Computed values

r²SCAN predicts that rhombohedral Co2MnMg (space group R-3m) (remark: doubtful) has a net magnetic moment μ of 0.00 μ_B/atom.

r2SCAN+rVV10 predicts that rhombohedral GaCo2PtSc4 (space group R-3m) has a net magnetic moment μ of 0.20 μ_B/atom.

LDA gives W3CoNi4 (space group P4/mmm) (on the lattice of Fe3CoNi4) a net magnetic moment μ of 0.24 μ_B/atom.

r²SCAN gives tetragonal PdPt2Ni2Ru (space group I-4m2) (remark: doubtful) a net magnetic moment μ of 0.35 μ_B/atom.

r²SCAN gives hexagonal VNb2C (space group P63/mmc) a net magnetic moment μ of 0.51 μ_B/atom.

HSE06 predicts that cubic MnKCl3 (space group Pm-3m) has a net magnetic moment μ of 0.00 μ_B/atom.

TM gives monoclinic SnCoPt (space group C2/m) a net magnetic moment μ of 0.37 μ_B/atom.

GGA-PBEsol gives Mn3Fe2Ni2 (space group Imm2) (at 15 GPa) (remark: doubtful) a net magnetic moment μ of 0.19 μ_B/atom.